Simulation summary

When MoGa (Pm-3m) is calculated with r2SCAN-L, the atomic volume is 15 Å³/atom.
We ran r2SCAN+D3(BJ) on ZrNbTi2V2Ru2 (P-4m2) and found that its atomic volume is 16 Å³/atom.